Calculated properties

r2SCAN meta-GGA predicts that the F_{O}–V_{O} pair in zircon-type ZrSiO4 (charge +1) (remark: such values missed their lab check) has an initial-state O 1s binding-energy shift from the perfect crystal (one atom 2.1 Å from the defect's centre) of 0.31 eV, an initial-state O 1s binding-energy shift from the perfect crystal (one atom 2.2 Å from the defect's centre) of 0.33 eV, an initial-state O 1s binding-energy shift from the perfect crystal (one atom 2.8 Å from the defect's centre, the lower in value of 2 sorts there) of 0.32 eV, an initial-state O 1s binding-energy shift from the perfect crystal (one atom 2.8 Å from the defect's centre, the higher in value of 2 sorts there) of 0.38 eV, an initial-state O 1s binding-energy shift from the perfect crystal (one atom 2.9 Å from the defect's centre) of 0.30 eV and an initial-state O 1s binding-energy shift from the perfect crystal (mean over 2 atoms 3.3 Å from the defect's centre) of 0.33 eV.